Computed values

* Y2Si (Cmcm): DFT (r2SCAN) shear modulus 38.5 GPa, Young's modulus 96.0 GPa, Poisson ratio 0.25, density 4.36 g/cm³, hydrostatic bulk modulus 61.5 GPa, universal anisotropy index 1.7
* monoclinic C₆H₄CuN₂O₁₀ (C2/c): r2SCAN+U+rVV10 site moments (Cu) 0.76 μB
* Ba2Ru2Ge2N (C2/m): DFT (r2SCAN) resistivity times mean free path along worst axis 66.9 ×10⁻¹⁶ Ω m²
* tetragonal Ti₂MnCoRh₂Al₂ (P-4m2): DFT (r2SCAN) log moment slope with log volume 1.48, hydrostatic bulk modulus 146 GPa
* monoclinic VAl₁₃ (C2/m): DFT (r2SCAN) elastic constant (C44) 35.7 GPa, elastic constant (C55) 53.1 GPa, elastic constant (C66) 52.0 GPa, elastic constant (C15) 0.7 GPa, elastic constant (C25) 11.5 GPa, elastic constant (C35) 1.6 GPa
* SrMgZnIn2 (I-4m2): DFT (r2SCAN) interband ε2 (3 eV) 15, interband ε2 (5 eV) 3.8
* monoclinic C₂H₁₀Cl₂N₂ (P2₁/c): r2SCAN+rVV10 theoretical band gap 5.87 eV
* trigonal RaSr₂MgSi₂O₈ (P-3m1): r2SCAN shifted to the HSE06 gap refractive index at 589 nm (across c) 1.76, refractive index at 589 nm (along c) 1.79
* Sc3Hf2Cu3 (Immm): DFT (r2SCAN) electrons per atom (filled shells, Sc 3d) 1.9, band centre from the Fermi level (filled shells, Sc 3d) -1.78 eV, electrons per atom (filled shells, Hf 5d) 3.2, band centre from the Fermi level (filled shells, Hf 5d) -1.71 eV, electrons per atom (filled shells, Cu 3d) 9.7, band centre from the Fermi level (filled shells, Cu 3d) -3.36 eV
* orthorhombic Sc₂HfNi₄Si₄ (Immm): DFT (r2SCAN) interband ε2 (0.5 eV) 34, interband ε2 (0.75 eV) 24, interband ε2 (1 eV) 28, interband ε2 (1.25 eV) 28, interband ε2 (1.5 eV) 24, interband ε2 (2 eV) 19
* hexagonal Sc₄C₂BiSb (P-6m2): DFT (r2SCAN) interband ε2 (0.5 eV) 28, interband ε2 (0.75 eV) 46, interband ε2 (1 eV) 22, interband ε2 (1.25 eV) 27, interband ε2 (1.5 eV) 12, interband ε2 (2 eV) 14
* orthorhombic PaP₂O₇ (P2₁2₁2₁): DFT (r2SCAN) volume 17.1 Å³ per atom
* Sr2MnAs2 (Cmc21): r2SCAN+rVV10 shifted to the HSE06 gap refractive index at 589 nm (along a) 3.52, refractive index at 589 nm (along b) 3.61, refractive index at 589 nm (along c) 3.68
* orthorhombic Cu₃AuGe (Cmcm): DFT (r2SCAN) states at the Fermi level per eV per atom of its element (Cu 3d) 0.10, states at the Fermi level per eV per atom of its element (Au 5d) 0.084, states at the Fermi level per eV per atom of its element (Ge 4s) 0.072, states at the Fermi level per eV per atom of its element (Ge 4p) 0.46
* cubic Ba₁₂Ag₆In (Im-3): DFT (r2SCAN) field gradient Vzz (In) 0.00 ×10²¹ V/m²
* hexagonal V₄ZnInC₂ (P-6m2): DFT (r2SCAN) volume 12.5 Å³ per atom
* tetragonal Ti₂MoNi (P4/mmm): DFT (r2SCAN) states at the Fermi level per eV per atom of its element (Ti 3d) 0.58, states at the Fermi level per eV per atom of its element (Mo 4d) 0.54, states at the Fermi level per eV per atom of its element (Ni 3d) 0.45
* orthorhombic Tl₂PtS₂ (Pbam): DFT (r2SCAN) energy of formation -0.46 eV per atom
* In15Bi (P-6m2): DFT (r2SCAN) width of hyperbolic range 0.00 eV, mean interband ε2 from 800 to 2500 nm 83
* YPd2CuAl4 (R-3m): DFT (r2SCAN) interband ε2 (0.5 eV) 36, interband ε2 (0.75 eV) 38, interband ε2 (1 eV) 30, interband ε2 (1.25 eV) 26, interband ε2 (1.5 eV) 21, interband ε2 (2 eV) 12
* tetragonal La₂Ni₄PdP₃ (P-4m2): DFT (r2SCAN) band centre from the Fermi level (filled shells, Pd 4d) -3.23 eV, electrons per atom (filled shells, P 3p) 3.8, band centre from the Fermi level (filled shells, P 3p) -4.20 eV
* tetragonal MnRhCuAu (I-4m2): DFT (r2SCAN) plasma frequency 3.64 eV, rms Fermi velocity 3.50 ×10⁵ m/s, resistivity times mean free path 14.4 ×10⁻¹⁶ Ω m², lowest plasma frequency 3.10 eV, highest plasma frequency 3.88 eV, resistivity times mean free path along best axis 13.3 ×10⁻¹⁶ Ω m²
* double perovskite Sr₂CdTeO₆: DFT (r2SCAN) field gradient Vzz (Sr) -4.80 ×10²¹ V/m², field gradient's asymmetry (Sr) 0.38, quadrupole coupling size (Sr) 35.4 MHz, highest NQR line (Sr) 5.82 MHz, field gradient Vzz (Cd) -1.27 ×10²¹ V/m², field gradient's asymmetry (Cd) 0.86
* monoclinic BaPd₂S₄ (P2₁/m): DFT (r2SCAN) elastic constant (C44) 19.5 GPa, elastic constant (C55) 23.9 GPa, elastic constant (C66) 25.6 GPa, elastic constant (C15) -10.3 GPa, elastic constant (C25) -13.6 GPa, elastic constant (C35) 0.6 GPa